| compound | symmetry | method | result |
|---|---|---|---|
| AgCu3Rh4(SO4)8 | C2/m | HSE | volume 13.2 Å³ per atom |
| Sc3Hf5N8 | R-3m | r²SCAN | formation energy -2.06 eV per atom |